Computed values

[PBEsol] Ti2HfZn3N6 (#156), (01-13) face (remark: may be polar): surface energy = 1.23 J/m2
[Boltzmann equation in PET-MAD, on a structure that the potential relaxed and DFT didn't, with Ba's mass set to 39] PtFe3BaSb12 (#148), temperature: 300, grain: 50, mass of: Ba, mass: 39.0: mean lattice thermal conductivity in grains of 50 nm at 300 K by the Boltzmann equation in a learned potential, with one element's mass changed = 2.99 W/(m K)